Computed values

## beta-Ga2O3 (No. 12), Ge-O pair (Ge_{Ga}–O_{i}), net charge 0, electron spin 1/2, host Ga site with 4 bonds to O averaging 1.84 Å, symmetry close to C1
HSE06 results
remark: this charge is never the stable one
net spin on all the Ga atoms: -0.01 electrons
net spin on all the Ge atoms: 0.00 electrons
net spin on all the O atoms: 1.01 electrons